At the DD-RSH-CAM level, W on La's site in cubic La2O3 in Ia-3 (on the 24d site with 6 O neighbours at a mean 2.45 Å) shows a r_min(W–O), charge state q = +3 of 1.87 Å, a magnitude of the W displacement from its lattice site for defect charge +3 of 0.06 Å, a r_min(W–O), charge state q = +2 of 1.88 Å, a magnitude of the W displacement from its lattice site for defect charge +2 of 0.01 Å, a r_min(W–O), charge state q = +1 of 1.82 Å and a magnitude of the W displacement from its lattice site for defect charge +1 of 0.83 Å.

According to HSE06 hybrid DFT, a W dopant on an Al site in normal spinel MgAl2O4 has a r_min(W–O), charge state q = +3 of 1.90 Å, a magnitude of the W displacement from its lattice site for defect charge +3 of 0.00 Å, a r_min(W–O), charge state q = +2 of 1.91 Å, a magnitude of the W displacement from its lattice site for defect charge +2 of 0.00 Å, a r_min(W–O), charge state q = +1 of 2.00 Å and a magnitude of the W displacement from its lattice site for defect charge +1 of 0.00 Å.